Q: What does RPBE on r2SCAN geometries give for Ru-site Be in amorphous Ru80P20 (site average) (remark: the same calculation in r2SCAN missed its lab check; a learned potential made the glass; some hops end in hardly any well; sites were chosen for an easy hop of the host's atom)?
A: The activation energy of the vacancy hop relative to Ru's own (barrier difference less binding) is -0.51 eV.

Q: What does G0W0@ωB97X-D3(BJ)//ωB97X-D3(BJ) give for gaseous SbCl2(NEtMe) (name: dichloro(ethylmethylamido)antimony)?
A: The binding energy of occupied level 1 (counted from the highest, with levels of like energy grouped) is 9.0 eV.

Task: estimate the rev-vdW-DF2 result for the band of the Si-O stretch of OH bonded to Si (mixed with the bend of OH bonded to Si; motion of the slab's own bonds; the highest in wavenumber of 3 such; one mode per cell) at the reacting site before the step O-H* + O-SiMe2(NMe2)* → (O)2SiMe2* + HNMe2 (earlier: SiMe2(NMe2)2 binds at O-H and loses NMe2 as HNMe2) on OH-terminated amorphous SiO2 (4.1 OH nm⁻²) (cell area 1.5 nm²) (remark: one small patch, and a learned potential made the glass).
Answer: mean length of the stretching bonds 1.613 Å

Q: What does HSE06 on r2SCAN geometries give for a Zn atom (bonded to 4 O; 3.46 Å from the defect) at interstitial H (charge -1; as H on metal; nearest metals Zn at 1.7 Å, Zn at 1.7 Å, Zn at 2.1 Å, In at 3.4 Å and Zn at 3.5 Å) in amorphous In-Zn oxide (In:Zn = 1:1) (remark: such values missed their lab check; a learned potential made the glass; usually not the lowest form at this charge; includes a lasting rearrangement of the glass)?
A: The quadrupole coupling C_Q of ⁶⁷Zn is 26.8 MHz.

Task: estimate the PBEsol on rescaled r2SCAN geometries result for a free-standing 3.04 nm thick (111) film of NZr (Fm-3m) (23 atomic layers thick, Zr-terminated top and bottom, alternative magnetic solution with moments reaching 0.25 μB and adding up to 0 μB) (remark: functionals differ widely on its moments).
Answer: relative energy per 23-atom cell (above its spin state with moments of up to 0.08 μB that sum to 0 μB) 0.001 eV

Task: estimate the r2SCAN ΔSCF on r2SCAN+rVV10 geometries result for a Hf atom (in C4H13HfN2O; bonded to 2 N and O, and to 3 O of the surface) of the adsorbed product of the step O-Hf(NMe2)3* + H2O → O-Hf(NMe2)2(OH)* + HNMe2 (earlier: Hf(NMe2)4 binds at O-H and loses NMe2 as HNMe2) on monoclinic ZrO2(001) hydroxylated to 7.5 bridged OH groups/nm² (adsorbed at a surface density of 0.93 × 10¹⁴ per cm²) (remark: not checked against measurements; the product may have lower forms; less sure for a transition metal in a compound).
Answer: core-level Hf 4f7/2 binding-energy shift (relative to Hf bonded to 4 N in gaseous Hf(NMe2)4) 0.47 eV, initial-state part of the Hf 4f7/2 shift (relative to Hf bonded to 4 N in gaseous Hf(NMe2)4) 1.29 eV and final-state (screening) part of the Hf 4f7/2 shift (relative to Hf bonded to 4 N in gaseous Hf(NMe2)4) -0.82 eV

Q: What does r2SCAN give for an O atom (bonded to 2 In and 1 Ga; 3.43 Å from the defect) at an O vacancy holding one H (charge -1; as H on metal; the missing O was bonded to 2 In and 2 Ga; nearest metals In at 1.8 Å, Ga at 2.0 Å, In at 2.1 Å, Ga at 2.5 Å and Ga at 3.7 Å) in amorphous In-Ga oxide (In:Ga = 1:2) (remark: not checked against measurements; a learned potential made the glass; metals trap two of the electrons, and in HSE06 such forms are almost never as stable as charge +1; without the cell's charged background, about 0.2 eV higher per unit of positive charge; with the core hole its sign may differ)?
A: The initial-state O 1s binding-energy shift (relative to its element's mean in the defect-free film) is 0.24 eV and the initial-state O 1s binding-energy shift (relative to the same atom without the defect) is -0.04 eV.

Task: estimate the HSE06 result for Li at the Ga position paired with a Be interstitial (Li_{Ga}–Be_{i}) in wurtzite GaN (spin-polarized, total moment 1 μB at charge state +1 and 0 μB at charge state 0) (remark: it has rearranged away from the named sites; the same atoms are lower as another defect; such energies were too low in their lab check).
Answer: vertical emission energy if radiative (electron capture at charge +1) 2.29 eV and vertical photoionization energy (hole release from charge +1) 0.93 eV

Q: What does r2SCAN on r2SCAN+rVV10 geometries give for a C atom (in C4H10Ga; bonded to 3 H and C; one of 2 alike) of reacted GaEt3 (split into C4H10Ga (on As) and C2H5 (on Ga)) on clean GaAs(110) slab (adsorbed at a surface density of 0.74 × 10¹⁴ per cm²) (remark: other products may be lower)?
A: The Bader charge of C (ground state) is 0.03 e, the Bader charge of C (with the core hole, counting its charge) is -1.09 e and the adsorbate's gain of Bader electrons with the core hole (which overstates the charge transfer) is 0.19.

Q: What does transition-state theory on HSE06-D3(BJ)//r2SCAN+rVV10 give for the reaction O-Hf(C5H5)(NMe2)2* + H2O → O-Hf(C5H5)(NMe2)(OH)* + HNMe2 (co-reactant's ligand exchange; following O-H* + HfCp(NMe2)3 → O-Hf(C5H5)(NMe2)2* + HNMe2; the grafted Hf is bonded to one O and one OH of the surface) on OH-terminated amorphous HfO2 (6.7 OH/nm²) (1.19 nm² surface cell) (remark: r2SCAN+rVV10 missed its lab check on barriers; a higher saddle may lie on the way; one patch of a glass that a learned potential made; the barrier may be largely the molecule's release from another site)?
A: The log10 of the rate of crossing the barrier in s⁻¹ (from the gas at 1 Torr, per free site, 100 °C) is 2.2, the log10 of the rate of crossing the barrier in s⁻¹ (from the gas at 1 Torr, per free site, 200 °C) is 2.3, the log10 of the rate of crossing the barrier in s⁻¹ (from the gas at 1 Torr, per free site, 300 °C) is 2.3, the log10 of the rate of crossing the barrier in s⁻¹ (from the gas at 1 Torr, per free site, 400 °C) is 2.3, the log10 of the rate constant of crossing the barrier in s⁻¹ (from the adsorbed state, 100 °C) is 2.6 and the log10 of the rate constant of crossing the barrier in s⁻¹ (from the adsorbed state, 200 °C) is 4.7.

Task: estimate the HSE06 ΔSCF on r2SCAN+rVV10 geometries result for a surface Si atom (bonded to 3 N, and to F of the adsorbate; 0.2 Å below the adsorbate-free surface's top heavy atom) beside reacted CF4 (split into CF2 (on N) and 2 × F (on Si)) on β-Si3N4 (0001) surface without adsorbates (adsorbed at a surface density of 0.67 × 10¹⁴ per cm²) (remark: its lab check passed, but had no case like this; the surface is metastable, as it has a lower form; other products may be lower).
Answer: core-level Si 2p3/2 binding energy (from the vacuum level of the adsorbate-free surface, calibrated to one measured line) 106.73 eV and core-level Si 2p3/2 binding-energy shift (relative to the substrate's own line) -0.09 eV

Task: estimate the result of a collision-limit estimate on PBE0-D3(BJ) for the gas-phase reaction [AlMe2(OMe)]2 → 2 AlMe2(OMe) (remark: not checked against measurements).
Answer: log10 of an upper bound on the high-pressure rate constant in s⁻¹ (200 °C) -5.8, log10 of an upper bound on the high-pressure rate constant in s⁻¹ (300 °C) -1.2 and log10 of an upper bound on the high-pressure rate constant in s⁻¹ (400 °C) 2.0

Q: What does r2SCAN+rVV10 give for wurtzite AlN with Ca on 16.7% of the cation sites and Zr on 16.7% of the cation sites ((0001) film at +3% biaxial strain, one quasi-random Al32Ca8Zr8N48 cell, lowest unconstrained path found for polarization reversal in 48 formula units)?
A: The volume per cation site (at the transition state) is 24.86 Å³, the c/a ratio (at the transition state) is 1.455 and the calculated band gap (at the transition state) is 2.2 eV.

Q: What does HSE06 ΔSCF on r2SCAN+rVV10 geometries give for a surface Ga atom (bonded to 5 O; 4.8 Å below the adsorbate-free surface's top heavy atom) beside the adsorbed product of the step O-H* + O-Ta(NMe2)4* → (O)2Ta(NMe2)3* + HNMe2 (earlier: Ta(NMe2)5 binds at O-H and loses NMe2 as HNMe2) on amorphous InGaZnO4 surface at a coverage of 6.9 OH per nm² (adsorbed at a surface density of 0.86 × 10¹⁴ per cm²) (remark: its lab check passed, but had no case like this; one small patch, and a learned potential made the glass; the surface is metastable, as it has a lower form; the product may have lower forms)?
A: The core-level Ga 2p3/2 binding-energy shift (relative to the substrate's own line) is 0.05 eV.

Q: What does HSE06 give for Mo on Ti's site in rutile TiO2 (P42/mnm) (charge -1, spin 3/2, about D2h symmetry, nucleus: Ti with 6 O at 1.90 to 2.01 Å, 2.95 Å from the atom with the most spin, mean of 2 alike) (remark: hardly checked against measurements for such a metal; much of the isotropic part may be the PAW potential's error; the orbital term is left out, and may be large)?
A: The principal ⁴⁷Ti hyperfine value (smallest in size) is -0.30 MHz, the principal ⁴⁷Ti hyperfine value (middle in size) is -0.31 MHz, the principal ⁴⁷Ti hyperfine value (largest in size) is -0.74 MHz and the core-polarization part of the isotropic ⁴⁷Ti hyperfine coupling is 1.02 MHz.

Q: What does r2SCAN give for α-Ga2O3 (R-3c) with Si/(Si+Ga) = 6.25% (2.6×10²¹ cm⁻³) (periodically repeated neutral dopants, lattice constants fixed at the undoped r2SCAN values) (remark: the same calculation in HSE06 missed its lab check)?
A: The change from spin-orbit coupling in the optical effective mass (undoped host with as many electrons in rigid bands) is 0.0 %.